When Cd2HgC3N6 (space group C2/m) is calculated with r²SCAN, the cell volume per atom is 13.6 Å³/atom.

When CoNiB2 (space group Amm2) is calculated with PBEsol+DMFT, the maximum long-time d-shell magnetic moment in the paramagnetic phase is 0.168 μ_B, the largest instantaneous d-electron local moment is 1.409 μ_B and the mass enhancement m*/m is 1.306.

We ran r²SCAN on Ti2Zr2O (space group P4/mmm) and found that its cell volume per atom is 16.7 Å³/atom.

We ran GGA-PBEsol on hexagonal tungsten disilicide (+1% uniaxial deformation along [0001]) and found that its median photon energy of the optical transitions is 3.068 eV, its strain energy Es is 1.409 meV/atom and its σ (uniaxial, tension positive) is 3.406 GPa.

When Pd9Pb2Ge (space group P-3m1) is calculated with mBEEF, the DOS near EF (about ±0.4 eV) is 0.438 states/eV per atom.

When CoCuAl (space group I4mm) (-1.5% uniaxial strain along [100]) is calculated with LAK, the DOS near EF (about ±0.2 eV) is 0.448 states/eV per atom and the Fermi-surface average of vF is 4.280 10⁵ m/s.

When La4Ni8AgPtSb6 (space group I-42m) is calculated with SevenNet-0 (machine-learned potential), the ΔEf is -0.64 eV/atom.

When SrCaLa2Ag2S6 (space group Pm) is calculated with MACE-MPA-0 (machine-learned potential), the Hill shear modulus is 26.20 GPa, the E_VRH is 67.12 GPa, the Poisson's ratio νH in the Hill approximation is 0.281, the aggregate compressional wave velocity VP is 4.356 km/s, the transverse elastic wave velocity in the polycrystal is 2.404 km/s and the θD from elastic constants is 273.3 K.

We ran HSE on Mg2Ti4CN (space group P-3m1) and found that its theoretical bandgap energy is 0.00 eV.

We ran SCAN+rVV10 on BaSrNi2Zn2Ge4 (space group C222) (at 4 GPa) and found that its theoretical bandgap energy is 0.00 eV.

We ran r²SCAN on Be12Ta (space group I4/mmm) and found that its DOS near EF (about ±0.4 eV) is 0.180 states/eV per atom.

When post-aragonite CaCO3 (space group Pmmn) is calculated with RS-DDH, the theoretical minimum direct energy gap is 7.804 eV.

When SbAlI6 (space group C2/m) is calculated with r²SCAN+D3(BJ) (remark: doubtful), the hole conductivity effective mass (directional harmonic mean) is 1.545 m₀.

In the lab, GaAs (F-43m) shows a bulk modulus of 74.66 GPa (298 K, isothermal). We ran GGA-PBEsol on SC16 gallium arsenide and found that its bulk modulus B is 68 GPa.

We ran GGA-PBEsol on ScInS2 (space group P-3m1) and found that its ΔEf is -1.30 eV/atom.

We ran DD-PBE0 on Sr2MgH6 (space group P-3m1) and found that its theoretical bandgap energy is 4.11 eV.